Computed values

1. MgAgAs (P4/nmm): rMS-RPBEl E_form -0.32 eV/atom
2. Ta2VGe6 (C222): GGA-PBEsol E_form -0.29 eV/atom